TlLaSe2 in No. 166 was studied in DD-r2SCANH with spin-orbit coupling, where its calculated bandgap equals 2.4 eV. Within DD-r2SCANH with spin-orbit coupling, LiBiSe2 in R-3m is found to have a calculated bandgap of 1.0 eV.